Simulation summary

r2SCAN+rVV10//rev-vdW-DF2 gives SiH₂CH₃ adsorbed on Co/Si-terminated CoSi(100) precovered with 1.9 ethylcyclopentadienyl groups per square nanometre (supercell area of 1.56 nm²) (remark: the same calculation in rev-vdW-DF2 missed its lab check on clean surfaces; the slab's lower magnetic state isn't used) a reaction energy to form it from the gases CH₄, SiH₄ and H₂ of -1.15 eV.